First-principles data

DD-r²SCANH with spin-orbit coupling run on MoO3 [Cc] finished: difference between the lowest direct and fundamental band gaps (E_dir − Eg) in DD-r2SCANH = 0.17 eV